Simulation summary

crystal  symmetry  case  functional  remark  result  lab value
TaMoCo3Ni3  Pm  -2.25% biaxial strain in the (001) plane  PET-OMat-S (machine-learned potential)  -  strain energy per atom 16.98 meV/atom; mean in-plane normal stress in the tension-positive convention -10.41 GPa  -
cubic CZr  Fm$\bar{3}$m, no. 225  on the lattice of TiC  GGA-PBEsol  -  near-Fermi-level density of states (DOS, window half-width ≈ 0.2 eV) 0.125 states/eV per atom; Voigt–Reuss–Hill shear modulus 268.2 GPa; E$_{Hill}$ 696.7 GPa; elastic tensor component C$_{11}$ 1210 GPa; elastic tensor component C$_{12}$ 261.4 GPa; elastic tensor component C$_{44}$ 179.6 GPa  unstrained CZr (B1, Fm-3m): shear modulus 178 GPa (300 K), Young's modulus 400 GPa
tetragonal GdKMo$_{2}$O$_{6}$  P4/mmm, no. 123  -  r2SCAN meta-GGA  -  maximum local spin moment 6.666 μB  -
trigonal Al$_{6}$N$_{5}$Sb  P3m1, no. 156  -  DFT-LDA  doubtful  near-Fermi-level density of states (DOS, window half-width ≈ 0.4 eV) 0.106 states/eV per atom  -